Simulation summary

At the r2SCAN+D3(BJ) level, lithium incorporated on the zinc sublattice (site 1 of 2) in Mg3CdZn2Te6 in Cm (x_Li = 16.7%) shows a calculated largest E_g near the Fermi energy of 2.257 eV and a calculated E_gap (HOMO-LUMO) of 0.000 eV.
At the DFT-r2SCAN level, neutral barium on the lithium site in ordered Na0.5Li0.5BaH3 in P4/mmm (calculated in a cell of 40 atoms) shows a calculated largest E_g near the Fermi energy of 2.161 eV and a calculated E_gap (HOMO-LUMO) of 0.000 eV.
At the DFT-HSE06 level, In2Al2P3As in Cm shows a calculated largest E_g near the Fermi energy of 1.794 eV and a calculated E_gap (HOMO-LUMO) of 1.794 eV.
At the DFT (LDA) level, TlGeVCl6 in P312 shows a calculated largest E_g near the Fermi energy of 1.111 eV and a calculated E_gap (HOMO-LUMO) of 0.038 eV.